Computed values

Within r²SCAN+rVV10, the reaction Si-H* + MoO2Cl2 → Si-MoO2Cl* + HCl (ligand exchange on a hydrogen-ended surface) on Si(111), with one H on each top Si atom (1.15 nm² cell) is found to have a d(Mo-Si) of the new bond, product of 2.55 Å.